Calculated properties

crystal, theory, remark, reaction barrier measured from the adsorbed reactant [eV]
CHNH* decomposition to HCN* + H* on the Si termination of C49-TiSi2(021) in the a < c < b cell setting, optB88-vdW//rev-vdW-DF2, the same calculation in rev-vdW-DF2 missed its lab check, 0.87